Calculated properties

[r²SCAN] Au4In3Sn2Sb in P3m1: density of states at the Fermi level with spin-orbit coupling = 0.35 per eV per atom
[r²SCAN] RhIrZnSn in F-43m: density of states at the Fermi level with spin-orbit coupling = 0.50 per eV per atom
[r2SCAN+rVV10] AgBiIn4Se8 in R3m: density of states at the Fermi level with spin-orbit coupling = 0.03 per eV per atom
[r²SCAN] Zr3AuAl3 in Cmcm: density of states at the Fermi level with spin-orbit coupling = 0.54 per eV per atom